## bare Ru(0001), surface Ru atom (bonded to H and 9 Ru, and to Si of the adsorbate; 0.1 Å above the adsorbate-free surface's top heavy atom) beside reacted SiH(NMe2)3 (split into C6H18N3Si (on Ru) and H (on Ru)), coverage 0.99 per nm²
r²SCAN+rVV10 results
remark: other products may be lower
r(Ru-H): 1.80 Å
minimum Ru–Ru bond length: 2.64 Å
upper end of the Ru–Ru bond-length range: 2.76 Å
r(Ru_surf–Si_ads): 2.36 Å